DFT results

r²SCAN+rVV10 gives tetragonal (P42/nmc) Hf0.5Zr0.5O2 with Y on 6.25% of the cation sites, Sc on 6.25% of the cation sites and compensating vacancies on 3.12% of the O sites (stress-free, one quasi-random Hf14Zr14Y2Sc2O62 cell) (remark: not checked against measurements; the tetragonal cell is distorted, and is tetragonal only on average) an average ion-clamped dielectric constant ε<sub>∞</sub> of 4.83.
DFT-LDA gives dual cation-doped m-Hf<sub>0.5</sub>Zr<sub>0.5</sub>O<sub>2</sub> (P21/c) with Al on 6.25% and Sc on 6.25% of cation sites and charge-compensating vacancies on 3.12% of O sites (σ = 0, single SQS configuration, Hf<sub>14</sub>Zr<sub>14</sub>Al<sub>2</sub>Sc<sub>2</sub>O<sub>62</sub>) (remark: not checked against measurements) an average ion-clamped dielectric constant ε<sub>∞</sub> of 5.00.